Calculated properties

N2H4 adsorbed on Cu(111) | optB88-vdW//rev-vdW-DF2 (remark: the same calculation in rev-vdW-DF2 missed its lab check on binding energies) | harmonic-oscillator adsorption free energy at 10 Pa, 200 °C 0.33 eV | harmonic-oscillator adsorption free energy at 10 Pa, 300 °C 0.56 eV | harmonic-oscillator adsorption free energy at 10 Pa, 400 °C 0.78 eV